DFT results

Compound	Symmetry	Case	Method	Remark	Result
Y2Si2O7	C2/m	on the lattice of Sc2Si2O7	B3LYP	-	computed minimum direct energy gap 7.363 eV
GeSb2S4	-	sheet, +0.5% biaxial strain in its plane	r2SCAN	doubtful	CBM depth below vacuum 4.87 eV
cubic Al$_2$CoNi	Fm$\bar{3}$m	-	optB88-vdW	-	Θ$_D$ (elastic) 460.2 K
trigonal Li$_2$N$_2$Sn	P$\bar{3}$m1	-	PBE0	-	computed minimum direct energy gap 4.167 eV